First-principles data

compound; symmetry; system; method; remark; result
tetragonal MgSc₂ZrO; P4/mmm, No. 123; neutral point defect Vac_Zr, 40-atom host supercell, chemical potentials taken from the elemental phases; HSE06; doubtful: it includes the strain energy of another functional's geometry; energy of formation 1.18 eV
Ti3InS6; R-3; (11-20) surface, 5.8 Å film; rev-vdW-DF2; doubtful: it includes the strain energy of another functional's geometry; specific surface energy 0.52 J m-2